- the reaction CH3CH2I* → C2H5* + I* on Ru(0001) precovered with 1.9 chd per nm², 1.59 nm² cell, chd: 1,3-cyclohexadiene: harmonic transition-state theory on optB88-vdW//rev-vdW-DF2 (remark: the same calculation in rev-vdW-DF2 missed its lab check on clean surfaces' barriers; any barrier to entering the layer is left out; further bonds break past the saddle) log10 of the reaction probability per collision from the gas (300 °C, if the layer doesn't block it) 0.0
- In2O3 (amorphous), O atom (bonded to 3 In; 2.91 Å from the defect) at interstitial H (charge -1; as H on metal; nearest metals In at 1.9 Å, In at 2.7 Å, In at 2.9 Å, In at 3.1 Å and In at 3.2 Å): HSE06 on r2SCAN geometries (remark: such values missed their lab check; a learned potential made the glass; usually not the lowest form at this charge) quadrupole coupling C_Q of ¹⁷O 6.08 MHz
- amorphous indium zinc oxide with an atomic In:Zn ratio of 1:3, O atom (bonded to 1 In and 3 Zn; 3.95 Å from the defect) at an O vacancy holding two H (charge +2; as one H on metal and a hydroxyl; the missing O was bonded to 3 In and 1 Zn; nearest metals Zn at 1.7 Å, In at 2.0 Å, In at 2.6 Å, In at 3.0 Å and In at 3.6 Å): HSE06 on r2SCAN geometries (remark: such values missed their lab check; a learned potential made the glass) quadrupole coupling C_Q of ¹⁷O -0.70 MHz
- an extra C atom in amorphous W64B20N16, mean over cells, without zero-point energy: PBEsol on rescaled r2SCAN geometries (remark: not checked against measurements; a cell of the glass isn't fully settled; a site's energy may be too low, if the glass itself settled; a most stable site has a host atom moved to another place, and a lower one may have been missed; a learned potential made the glass) solution energy at the most stable site (per atom, from diamond) -0.50 eV
- 4H-CSi, Si–O complex (Si_C–O_i), 4H polytype, charge -2, on the C site with 4 Si at 1.88 to 1.90 Å, atom: C with 4 Si at 1.80 to 1.95 Å and 1 O at 2.33 Å, 2.3 Å from the defect: r2SCAN ΔSCF (remark: such values missed their lab check) core-level C 1s binding-energy shift (relative to the same site in the perfect crystal) -1.51 eV, core-level C 1s binding-energy shift (relative to the mean over C's sites in the perfect crystal) -1.49 eV, initial-state part of the C 1s shift (relative to the same site in the perfect crystal) -1.46 eV, final-state (screening) part of the C 1s shift (relative to the same site in the perfect crystal) -0.05 eV
- SiO2/Si(001) stack (structure 2), added Cl atom (bonded to 1 Si at 2.04 Å; 0.5 Å into the amorphous SiO2 from the interface) at a regular Si-Si bond with added Cl (charge 0; spin moment 1 μB; 1.0 Å into the Si from the interface) in a stack: r2SCAN ΔSCF on HSE06 geometries (remark: atoms' shifts narrowly missed their lab check; one small model of the interface; the mean of any spin-split line; the named bond stays whole, and another breaks) core-level Cl 2p3/2 binding energy (from the valence band maximum of Si, calibrated to one measured line) 199.03 eV
- amorphous HfO2 on an amorphous InGaZnO4 substrate, O atom (bonded to 2 Ga at 1.86 to 1.91 Å, 1 Zn at 1.93 Å and 1 In at 2.27 Å; 4.5 Å from the defect's centre; 4.8 Å into the amorphous InGaZnO4 from the interface) at an O vacancy with added 2 H (charge +2; 5.1 Å into the amorphous InGaZnO4 from the interface) in a stack: HSE06 ΔSCF (remark: atoms' shifts narrowly missed their lab check; one small model of the interface; includes a wider rearrangement of the stack; the passivant doesn't stay bonded at the defect) core-level O 1s binding-energy shift (relative to the same atom without the defect) 0.73 eV
- diamond cubic Si (Fd-3m), C–Te complex (C_Si–Te_Si), net spin 1 μB at charge +1 and 0 μB at charge 0: HISS + one-dimensional multiphonon theory with HSE06 coupling (remark: other routes probably dominate; such values missed their lab check badly, and real capture can be far faster) direct multiphonon capture cross-section at 300 K (electron capture at charge +1) 3.3e-17 cm², direct multiphonon capture cross-section at 300 K (hole capture at charge 0) 1.6e-20 cm²
- cubic GaSb (F-43m), H_i at the Sb-terminated core of the 30° Shockley partial, Burgers vector 1/6⟨112⟩, line along ⟨110⟩, glide plane (111), core structure: glide set, with its core atoms paired along the line, one defect per 17.3 Å of line: dielectric-dependent r2SCAN hybrid on r2SCAN geometries (remark: the same calculation in r2SCAN missed its lab check in Si; includes the potential of a charged line, which depends on the cell; an electronic state is unsure) binding energy to the dislocation (positive if they attract, Fermi level at mid-gap, charge -1 at the core and +1 in the bulk) 0.99 eV
- amorphous In-Ga-Zn-O (In:Ga:Zn = 2:3:1), O atom (neighbours Ga at 1.92 Å (which has 4 O), Ga at 1.95 Å (5 O), In at 2.19 Å (6 O), Zn at 2.39 Å (4 O); 2.42 Å from the defect) at interstitial H (charge -1; as H on metal; nearest metals Zn at 1.7 Å, Ga at 2.0 Å, In at 2.2 Å, In at 2.3 Å and Zn at 2.9 Å): r2SCAN ΔSCF (remark: not checked against measurements; a learned potential made the glass; usually not the lowest form at this charge; without the cell's charged background, about 0.2 eV higher per unit of positive charge) core-level O 1s binding-energy shift (relative to its element's mean in the defect-free film) -0.23 eV
- beta-N4Si3, Sc at the Si position, charge 0, spin 1/2, about Cs symmetry, nucleus: Si with 4 N at 1.73 to 1.75 Å, 3.33 Å from the atom with the most spin, mean of 4 alike: DD-PBE0 on HSE06 geometries net spin on the atom (in its Voronoi cell) 0.000 electrons
- initially bare Cu(111), then modified (added N: 9.1 per nm²), recoil ejection of N from the surface, kick along the outward normal to the N atom, which has 3 N-Cu bonds to the surface and is outermost, 0.66 nm² cell at 0 K: r2SCAN meta-GGA mean length of its N-Cu bonds to the surface (before the kick) 1.79 Å, Bader charge of the kicked N (before the kick) -1.00 e, mean Bader charge of the Cu bonded to it (before the kick) 0.56 e